Computed values

MnNb11O12 (I4/mmm) by r2SCAN meta-GGA => V/N 12.4 Å3/atom
LaNbO3 (P2_1) by r2SCAN+rVV10 => calculated E_gap 1.56 eV
Cr2AlC MAX phase (P63/mmc) by r2SCAN meta-GGA => largest local moment 1.32 Bohr magnetons, volume magnetization μ0M 0.00 T, absolute spin polarisation at the Fermi level 0.00 %, energy gain of the FM state over the most stable alternative spin configuration -75 meV per magnetic atom
Rb3VS4 (I-43m) by HSE06 hybrid DFT => calculated E_gap 2.61 eV
Mg2Ti(CN2)N2 (Pm) by r2SCAN+rVV10 => magnetization M 0.00 μ_B/atom
Cu2InGaS4 (I-4) by r2SCAN meta-GGA => V/N 19.9 Å3/atom
TiTaCr (P4/nmm) by r2SCAN meta-GGA => formation energy from the elements 0.13 eV atom⁻¹
BaAl2I8 (P-4n2) by HSE06 hybrid DFT => calculated E_gap 4.39 eV